First-principles data

formula	system	theory	remark	log10 of the rate constant of the reaction from the adsorbed state in s⁻¹ (250 °C)
a-HfO₂ with an OH site density of 6.7 sites/nm²	reaction [C3H4F3S]* + HfCl4 → Cl* + [C3H4F3S]HfCl3 at a full inhibitor layer of CF3C2H4SH (bound by CF3C2H4SH + OH* → C3H4SF3* + H2O; 3.3 per nm²), less one molecule per cell,, 1.19 nm² supercell, gas pressure 10 Pa	transition-state theory on rev-vdW-DF2//r²SCAN+rVV10	not checked against measurements; from a constrained structure, not a true saddle; one patch of a glass that a learned potential made; the constraint may raise the top; the products lie above the transition state; with estimated vibrations	-2.7